| compound | case | functional | remark | result |
|---|---|---|---|---|
| a regular In-O bond near the interface of amorphous Al2O3 on amorphous InGaZnO4 | 3.3 Å into the amorphous InGaZnO4 from interface 2, total charge 0, reaction: In-O + HF → In-F + H-O | HISS | one path at one site in one model; the start was held apart, and is no minimum; the start is hardly a minimum; the path dips below its start; not checked against measurements | IS energy referenced to the separated reactants, neutral site and gas-phase HF 0.13 eV |
| a regular Al-O bond near the interface of Al2O3 on As-terminated In0.5Ga0.5As(001) | 1.0 Å into the amorphous Al2O3 from interface 1, the upper As-terminated (001) face of In0.5Ga0.5As against Al2O3, total charge 0, reaction: Al-O + HF → Al-F + H-O | DFT-HSE06 | one path at one site in one model; the bonds that change differ from those named; not checked against measurements | IS energy referenced to the separated reactants, neutral site and gas-phase HF -0.07 eV; ΔE_TS vs. neutral site + HF(g) 1.05 eV; FS energy referenced to the separated reactants, neutral site and gas-phase HF 0.25 eV |
| O vacancy in the near-interface region of SiO2 on strained Si0.75Ge0.25(001) (matched to Si) | 0.9 Å into the Si0.75Ge0.25 from interface 1, total charge 0, reaction: Si-Si + HF → Si-F + H-Si | DFT-HSE06 | one path at one site in one model; the reactants have a lower arrangement; not checked against measurements | IS energy referenced to the separated reactants, neutral site and gas-phase HF 0.16 eV |
| intact Hf–O bond near the amorphous HfO2/amorphous InGa3Zn2O8 interface | 3.0 Å into the amorphous HfO2 from interface 1, total charge 0, reaction: among the atoms of Hf-O + HF, a step that breaks O-Hf, O-H, O-Hf, O-Hf, Hf-O, Hf-O and Hf-F and forms Zn-O, O-Hf, O-Hf, O-Hf, O-Hf, O-Hf, O-H, Hf-F, Hf-O, Hf-F and Hf-O | RPBE | one path at one site in one model; may include a change elsewhere in the stack; not checked against measurements | IS energy referenced to the separated reactants, neutral site and gas-phase HF 0.13 eV; FS energy referenced to the separated reactants, neutral site and gas-phase HF 0.20 eV |
| intact Al–O bond near the amorphous Al2O3/amorphous In3GaZn2O8 interface | 2.8 Å into the amorphous Al2O3 from interface 2, total charge 0, reaction: among the atoms of Al-O + HF, a step that breaks O-Al, Al-O, Al-O and O-H and forms Al-O, Al-O and O-H | HISS | one path at one site in one model; not checked against measurements | IS energy referenced to the separated reactants, neutral site and gas-phase HF 0.07 eV; FS energy referenced to the separated reactants, neutral site and gas-phase HF -0.54 eV |
| intact Si–O bond near the amorphous HfO2/amorphous SiO2 interface | 1.3 Å into the amorphous SiO2 from interface 1, total charge 0, reaction: Si-O + HF → Si-F + H-O | r2SCAN+rVV10 | one path at one site in one model; an end point may not be fully relaxed; the path dips below its start; not checked against measurements | IS energy referenced to the separated reactants, neutral site and gas-phase HF -0.25 eV |
| regular Al-O bond near the interface of Al2O3 on GaN(0001) | 1.6 Å into the amorphous Al2O3 from interface 1, the Ga face, (0001), of GaN against Al2O3, total charge 0, reaction: among the atoms of Al-O + HF, a step that breaks O-Al, Al-O and O-Al and forms Ga-O, O-Al, O-Al, O-Al, Al-O and Al-F | RPBE | one path at one site in one model; not checked against measurements | IS energy referenced to the separated reactants, neutral site and gas-phase HF 1.30 eV; FS energy referenced to the separated reactants, neutral site and gas-phase HF 1.15 eV |
| intact Zn–O bond near the amorphous SiO2/amorphous InGaZnO4 interface | 0.6 Å into the amorphous SiO2 from interface 1, total charge 0, reaction: Zn-O + HF → Zn-F + H-O | DFT-HSE06 | one path at one site in one model; an end point may not be fully relaxed; not checked against measurements | IS energy referenced to the separated reactants, neutral site and gas-phase HF -0.12 eV; ΔE_TS vs. neutral site + HF(g) 1.18 eV; FS energy referenced to the separated reactants, neutral site and gas-phase HF 1.08 eV |